Simulation summary

r2SCAN meta-GGA predicts that Ba4Ga6O12Te in I-43m, cubic has a heat of formation of -2.40 eV per atom. r²SCAN+rVV10 gives KSnSb in R-3m, rhombohedral a heat of formation of -0.43 eV per atom. r2SCAN meta-GGA predicts that Mo2B in I4/m, tetragonal has a heat of formation of -0.33 eV per atom. Experiment gives Mo2B (I4/mcm) a formation enthalpy of -25.5 kcal/mol (298 K). r²SCAN+rVV10 predicts that KSr3Cd2Ga3Ge18 in R3, rhombohedral has a heat of formation of -0.21 eV per atom. r2SCAN meta-GGA predicts that RbBaTiNbO6 in Imm2 has a heat of formation of -3.04 eV per atom. r2SCAN meta-GGA predicts that Zr7N6 in R-3, rhombohedral has a heat of formation of -1.82 eV per atom. r2SCAN meta-GGA gives MnBeB3 in Pmn2_1, orthorhombic a heat of formation of -0.15 eV per atom. HSEsol predicts that Sn2P2S6 in Cmc2_1, orthorhombic has a heat of formation of -0.34 eV per atom. r2SCAN meta-GGA predicts that Al2Ti2GeO9 in C2/c, monoclinic has a heat of formation of -2.97 eV per atom. r²SCAN+rVV10 predicts that CsAg4InSnAs4Se12 in I-4, tetragonal has a heat of formation of -0.34 eV per atom. DFT (PBEsol) gives half-Heusler ZrPtSn a heat of formation of -1.05 eV per atom. r2SCAN meta-GGA gives Y2SnS4 in R-3m, rhombohedral a heat of formation of -1.74 eV per atom.